Q: What does r²SCAN+rVV10 give for GeTaS$_4$ in #44?
A: The crystal density is 4.96 g/cc, the E$_{hull}$ (compound itself excluded from the hull) is 44 meV per atom, the cohesive energy per atom is 4.88 eV/atom and the density of states at the Fermi level is 0.13 per eV per atom.

Task: estimate the r²SCAN result for the (110) surface of CsCuHfS$_3$ in #63.
Answer: surface formation energy 0.50 J m-2

Q: What does r²SCAN+U give for La$_2$CuNiO$_5$ in #13?
A: The net magnetic moment μ is 0.00 Bohr magnetons per atom.

Q: What does PBEsol+U+V (each end's U and V by linear response) give for LiFePO$_4$ in #62?
A: The V$_{avg}$ for 100% Li extraction from PBEsol+U+V is 3.38 V.

Task: estimate the PBEsol+DMFT at 600 K with a fixed double counting result for YZrFe$_3$Al in #186 (double counting: fixed, bands: pbesol, kelvin: 600).
Answer: spectral weight on magnetic ions normalised to the total at the poorer edge of the DMFT energy gap, assigned 0 if there is no gap or a broad band sets it 0.00 %

Q: What does r²SCAN+rVV10 give for Mg(CF$_4$)$_3$(PF$_6$)$_2$ in #1?
A: The average volume per atom is 13.3 Å3/atom.

Q: What does r²SCAN+U give for K$_2$TiF$_6$ in #164?
A: The crystal density is 3.07 g/cc.
Experimentally, K2TiF6 (P-3m1) has a density of 3.012 g/cm³ (relative density).

Task: estimate the r²SCAN+U result for TiV2O4 in P-3m1.
Answer: average volume per atom 11.8 Å3/atom

Q: What does r²SCAN give for the (100) surface of Li$_2$O in #62?
A: The surface formation energy is 0.81 J m-2.

Task: estimate the r²SCAN result for tetragonal BaCoS2 in P4/nmm.
Answer: net magnetic moment μ 0.00 Bohr magnetons per atom

Q: What does r²SCAN+rVV10 give for CoTi$_2$Te$_5$ in #164?
A: The E$_{hull}$ (compound itself excluded from the hull) is 20 meV per atom.

Q: What does PBEsol give for CrFeB2 in Pmc21?
A: The largest atomic magnetic moment is 1.35 μ_B, the μ_0M_s is 0.67 T, the modulus of the electron spin polarization P(E$_F$) is 11 % and the ferromagnetic stabilization energy relative to the lowest competing magnetic order is 18 meV per magnetic atom.

Task: estimate the r²SCAN result for MoCoPt$_2$ in #194.
Answer: largest atomic magnetic moment 1.25 μ_B, μ_0M_s 0.00 T, modulus of the electron spin polarization P(E$_F$) 0.00 % and ferromagnetic stabilization energy relative to the lowest competing magnetic order -45 meV per magnetic atom

Q: What does r²SCAN+U give for NiFeHfO$_5$ in #7?
A: The heat of formation is -2.25 eV/atom.

Q: What does r²SCAN give for HfVOsAl in #216?
A: The heat of formation is -0.47 eV/atom.

Q: What does HSE06 give for alpha-ThSiO$_4$?
A: The calculated E$_{gap}$ is 6.92 eV.